DFT results

Calculations on Co on Ti's site in tetragonal SrTiO3 (I4/mcm) (charge -2, spin 3/2, about Ci symmetry, nucleus: Co with 6 O at 2.05 Å, part of the defect and with the most spin) with HSE (remark: transition-metal guests' couplings missed their lab check; some of the distortion may be the host's own; the orbital term is left out, and may be large) yield a ⁵⁹Co Fermi contact coupling constant of -170 MHz and a b(⁵⁹Co) (defined by A_∥ = a + 2b) of 30.6 MHz.

Calculations on Co on Zr's site in monoclinic ZrO2 (P21/c) (charge +1, spin 2, about C1 symmetry, nucleus: Co with 6 O at 1.73 to 2.19 Å, part of the defect and with the most spin) with DD-PBE0 on HSE06 geometries (remark: transition-metal guests' couplings missed their lab check; a lower, rearranged state exists; the ground state is unsure; the orbital term is left out, and may be large) yield a ⁵⁹Co Fermi contact coupling constant of -68.1 MHz and a b(⁵⁹Co) (defined by A_∥ = a + 2b) of 28.2 MHz.

With DD-PBE0 on HSE06 geometries, we obtain for magnesium-site cobalt (Co_{Mg}) in magnesium oxide (MgO) (charge -1, spin 1, about Oh symmetry, nucleus: Co with 6 O at 2.21 Å, part of the defect and with the most spin) (remark: transition-metal guests' couplings missed their lab check; the orbital term is left out, and may be large) a ⁵⁹Co Fermi contact coupling constant of -194 MHz and a b(⁵⁹Co) (defined by A_∥ = a + 2b) of 0.00 MHz.